First-principles data

ZrTiIn2 (space group P4/mmm) / r2SCAN / calculated density: 7.45 g/cm3 / E_coh: 4.13 eV per atom / N(EF): 0.591 per eV per atom
Sc₂NiGa₈ (space group P4/mmm) / r2SCAN / calculated density: 6.56 g/cm3 / decomposition energy ΔEd (compound minus competing phases): -4 meV atom⁻¹ / E_coh: 3.71 eV per atom / N(EF): 0.29 per eV per atom
Fe₃Cl₈ (space group P1) / r2SCAN / calculated density: 2.78 g/cm3 / decomposition energy ΔEd (compound minus competing phases): 14 meV atom⁻¹ / E_coh: 3.30 eV per atom
NiCo2S4 (space group Fd-3m) / r2SCAN / calculated density: 5.04 g/cm3 / decomposition energy ΔEd (compound minus competing phases): -2 meV atom⁻¹ / E_coh: 4.24 eV per atom / N(EF): 0.42 per eV per atom
RbAuI2 (space group C2/m) / r2SCAN+rVV10 / calculated density: 5.64 g/cm3 / E_coh: 2.70 eV per atom
Ta₄FeP (space group I422) / r2SCAN / calculated density: 14.39 g/cm3 / E_coh: 7.15 eV per atom / N(EF): 0.37 per eV per atom [measured: Ta4FeP (Nb4CoSi type, P4/mcc): density 14.45 g/cm³ (X-ray density, X-ray diffraction)]
PbFCl-type barium fluoroiodide / PBE / calculated density: 5.16 g/cm3 / decomposition energy ΔEd (compound minus competing phases): -36 meV atom⁻¹ / E_coh: 4.35 eV per atom [measured: BaIF (P4/nmm): density 5.45 g/cm³ (Eu-doped)]
Ba₂Mn₄As₂Se₃ (space group I4̄m2) / r2SCAN+rVV10 / calculated density: 5.32 g/cm3 / decomposition energy ΔEd (compound minus competing phases): 58 meV atom⁻¹ / E_coh: 4.14 eV per atom
Mg₃ZrCu₂ (space group P4/nmm) / r2SCAN / calculated density: 4.46 g/cm3 / decomposition energy ΔEd (compound minus competing phases): 50 meV atom⁻¹ / E_coh: 3.17 eV per atom / N(EF): 0.41 per eV per atom
YPd₃Si₂ (space group Imma) / r2SCAN / calculated density: 7.77 g/cm3 / decomposition energy ΔEd (compound minus competing phases): 95 meV atom⁻¹ / E_coh: 5.12 eV per atom / N(EF): 0.47 per eV per atom
ScCrF₆ (space group R3̄) / r2SCAN / calculated density: 3.26 g/cm3 / decomposition energy ΔEd (compound minus competing phases): -3 meV atom⁻¹ / E_coh: 5.28 eV per atom
Ti₉Be₈Si₄Te₃ (space group P6̄2m) / r2SCAN / calculated density: 4.79 g/cm3 / decomposition energy ΔEd (compound minus competing phases): 77 meV atom⁻¹ / E_coh: 4.61 eV per atom / N(EF): 0.57 per eV per atom